Calculated properties

When LiOH (tetragonal, P4/nmm) is measured, the formation enthalpy is -487.2 kJ/mol (298 K). At the r2SCAN+rVV10 level, LiOH in P2_13 shows an E_form of -1.6 eV atom⁻¹.
According to r²SCAN, KCaBi in Pnma (temperature: 300) has a largest eigenvalue of κ_lat (r2SCAN, phonon BTE, T = 300 K) of 1.73 W m⁻¹ K⁻¹, a lowest principal lattice thermal conductivity at 300 K from the phonon Boltzmann equation with r2SCAN force constants of 1.03 W m⁻¹ K⁻¹, a κ_ph anisotropy ratio (max/min, 300 K, r2SCAN-BTE) of 1.69, a r2SCAN-BTE orientationally averaged lattice thermal conductivity at 300 K in the isotopically pure limit of 1.39 W m⁻¹ K⁻¹, a mean ratio of phonon line width to phonon frequency at 300 K (DFT-BTE, r2SCAN) of 1.9 % and a phonon mean-free-path at a normalised accumulated thermal conductivity of 0.5 at 300 K (Peierls–Boltzmann equation, r²SCAN) of 38.1 nm.
At the DD-r2SCANH with spin-orbit coupling level, lithium bismuth oxide (LiBiO2) in Ibam shows a calculated VBM–CBM gap of 3.8 eV.
As measured, SeO2 (P42/mbc) has a density of 4.161 g/cm³ (downeyite, X-ray). At the r²SCAN level, downeyite (SeO2) shows a density of 4.05 g/cc, an E_compound − E_competing phases of -206 meV per atom and an atomisation energy per atom of 3.44 eV atom⁻¹.
According to r2SCAN, of the electrons alone, at long wavelengths, VKTeO6 in C2 has an optical refractive index of 2.103 and an optical birefringence of 0.141.
At the r2SCAN+rVV10 level, In4SiS4 in Cc shows a calculated VBM–CBM gap of 1.0 eV.
At the r2SCAN+rVV10 level, radium iodide (RaI2) in Fm-3m shows a net magnetic moment μ of 0.0 μB per atom.
At the r2SCAN+rVV10 level, Ti2CO in R-3m shows a max. atomic moment of 0.93 μ_B, a J_s of 0.00 T, a magnitude of the spin polarisation of the Fermi-level density of states of 0.0 % and a magnetic energy difference ΔE = E_other − E_FM (lowest-energy other order) of -74.4 meV per magnetic atom.